Crystal & Symmetry & System & Functional & Remark & γ$_{surf}$ [J/m^2] \\
\hline
trigonal HgSe$_{2}$Zn(11-20) surface & No. 156 & t$_{film}$ = 8.3 Å & PBE & doubtful: it includes the strain energy of another functional's geometry & 0.11 \\
monoclinic GeN$_{4}$Si$_{2}$(0 1 0) surface & No. 11 & t$_{film}$ = 6.0 Å & PBE+D3 & doubtful: it includes the strain energy of another functional's geometry & 2.51 \\
tetragonal CCr$_{2}$NNb$_{2}$(1 1 0) surface & No. 99 & t$_{film}$ = 4.3 Å & PBE & doubtful: it includes the strain energy of another functional's geometry & 2.03 \\
orthorhombic Nb$_{3}$O$_{8}$Ta(0 1 0) surface & No. 65 & t$_{film}$ = 3.5 Å & MACE-MPA-0 (machine-learned potential) & - & 1.23 \\
tetragonal Ga$_{2}$NiSe$_{4}$(1 0 1) surface & No. 121 & t$_{film}$ = 4.9 Å & PET-OMat-S (machine-learned potential) & - & 0.37 \\
Ga5P3As2 & R3m & (11-20) surface, 7.8 Å film & PBEsol & - & 0.77 \\
tetragonal S$_{2}$Se$_{3}$Zn$_{5}$(1 0 0) surface & No. 119 & t$_{film}$ = 4.0 Å & PET-OMAD-S (machine-learned potential) & - & 0.36 \\
hexagonal AlN$_{2}$Sc(11-20) surface & No. 187 & t$_{film}$ = 7.0 Å & LDA & - & 1.64 \\
monoclinic MnP$_{4}$Rh(1 1 0) surface & No. 10 & t$_{film}$ = 4.8 Å & PBE+rVV10L & doubtful: it includes the strain energy of another functional's geometry & 0.98 \\
monoclinic GeO$_{4}$Si(0 0 1) surface & No. 4 & t$_{film}$ = 21.1 Å & PW91 & doubtful: it includes the strain energy of another functional's geometry & 1.47 \\
rhombohedral AuPt(10-10) surface & No. 166 & t$_{film}$ = 4.1 Å & r2SCAN & doubtful: it includes the strain energy of another functional's geometry & 1.44 \\
rhombohedral CdHgSTe(11-20) surface & No. 160 & t$_{film}$ = 4.4 Å & PET-OMat-S (machine-learned potential) & - & 0.10 \\
half-Heusler AuSnY(1 1 0) surface & - & t$_{film}$ = 4.7 Å & PET-OMAD-S (machine-learned potential) & - & 1.22 \\
Al3P2As & Pmn21 & (100) surface, 3.9 Å film & PBE & - & 0.65 \\
orthorhombic Ge$_{2}$NbTi(0 1 0) surface & No. 65 & t$_{film}$ = 4.7 Å & r2SCAN & doubtful: it includes the strain energy of another functional's geometry & 0.95 \\
orthorhombic MoW(0 1 0) surface & No. 65 & t$_{film}$ = 18.0 Å & r2SCAN & - & 3.29 \\
tetragonal cupric oxide(1 0 1) surface & No. 131 & t$_{film}$ = 5.0 Å & vdW-DF-cx & doubtful: it includes the strain energy of another functional's geometry & 0.80 \\
AgCuAl2 & Cm & (010) surface, 5.9 Å film & PET-OMAD-S (machine-learned potential) & - & 1.21 \\
PdNiSi2 & Pmn21 & (100) surface, 8.5 Å film & PBEsol & doubtful: it includes the strain energy of another functional's geometry & 1.75 \\
tetragonal germanium dioxide(1 1 0) surface & - & t$_{film}$ = 12.5 Å & PBEsol+D3(BJ) & doubtful: it includes the strain energy of another functional's geometry & 1.35 \\
Li3Bi & P63/mmc & (0001) surface, 12.7 Å film & SCAN & doubtful: it includes the strain energy of another functional's geometry & 0.37 \\
karrooite (MgTi2O5) & Cmcm & (001) surface, 10.1 Å film & LDA & doubtful: it includes the strain energy of another functional's geometry & 1.58 \\
orthorhombic B$_{2}$NiTa(0 0 1) surface & No. 62 & t$_{film}$ = 12.2 Å & MACE-MPA-0 (machine-learned potential) & - & 2.95 \\
rhombohedral MgO$_{2}$Zn(11-20) surface & No. 166 & t$_{film}$ = 6.1 Å & PBE & - & 1.64 \\
trigonal C$_{2}$GePb$_{3}$(11-20) surface & No. 156 & t$_{film}$ = 6.0 Å & PET-MAD-S 1.6 (machine-learned potential) & - & -0.09 \\
monoclinic GeO$_{4}$Sn(0 1 0) surface & No. 14 & t$_{film}$ = 4.9 Å & rigid-ion Morse (force field) & - & 1.99 \\
tetragonal Ca$_{2}$N$_{2}$Zn(1 0 0) surface & No. 139 & t$_{film}$ = 8.9 Å & PET-OMat-S (machine-learned potential) & - & 1.17 \\
rock-salt TiN & Fm-3m & (001) surface, 6.3 Å film & rev-vdW-DF2 & doubtful: it includes the strain energy of another functional's geometry & 1.56 \\
wurtzite aluminum nitride(10-10) surface & No. 186 & t$_{film}$ = 16.3 Å & r2SCAN+D3(BJ) & doubtful: it includes the strain energy of another functional's geometry & 2.69 \\
tetragonal Mo$_{3}$W(1 1 0) surface & No. 123 & t$_{film}$ = 9.0 Å & EAM (force field) & - & 2.28 \\
rock salt calcium telluride(0 0 1) surface & - & t$_{film}$ = 18.9 Å & PET-OMAD-S (machine-learned potential) & - & 0.32 \\
WC-type niobium nitride(11-20) surface & No. 187 & t$_{film}$ = 13.2 Å & LDA & doubtful: it includes the strain energy of another functional's geometry & 3.65 \\